First-principles data

Si$_{3}$H$_{8}$* → SiH$_{3}$SiHSiH$_{3}$* + H* reaction on dmap-precovered (1.9 dmap/nm²) NiSi(111) with Ni/Si termination, 1.54 nm² cell, dmap: 1-dimethylamino-2-propoxide by RPBE//rev-vdW-DF2 (remark: the layer has a lower arrangement that the search missed; any barrier to entering the layer is left out) → energy of the transition state relative to the gas-phase reactant 0.83 eV
reaction Ir(MeCp)(cod)* → Ir(cyclo[CCH2CH2CHCHCH2CH2CH])(MeCp)* + H* on Ir(211) precovered with 7.7 O per nm², 1.82 nm² cell, cod: 1,5-cyclooctadiene by r2SCAN+rVV10//rev-vdW-DF2 (remark: the same calculation in rev-vdW-DF2 missed its lab check on clean surfaces' barriers) → energy of the transition state relative to the gas-phase reactant -1.39 eV
elementary step CH$_{3}$CH$_{2}$OH* → CH$_{2}$CH$_{2}$OH* + H* on the Ru(0001) surface precovered by 1.9 chd nm⁻², 1.59 nm² cell, chd: 1,3-cyclohexadiene by RPBE//rev-vdW-DF2 (remark: any barrier to entering the layer is left out) → energy of the transition state relative to the gas-phase reactant 1.36 eV
reaction MoCp2Cl2* → MoCp2Cl* + Cl* on Mo(110) precovered with 11.4 Si per nm², A = 1.75 nm² by rev-vdW-DF2 (remark: this method missed its lab check on clean surfaces' barriers) → energy of the transition state relative to the gas-phase reactant -0.94 eV
reaction Rh(MeCp)(chd)* → Rh(cyclo[CH2CHCHCHCHCH])(MeCp)* + H* on Rh(211) precovered with 7.9 NH per nm², 1.78 nm² cell, chd: 1,3-cyclohexadiene by RPBE//rev-vdW-DF2 (remark: the barrier may be too low, as DFT didn't follow the whole path) → energy of the transition state relative to the gas-phase reactant 4.77 eV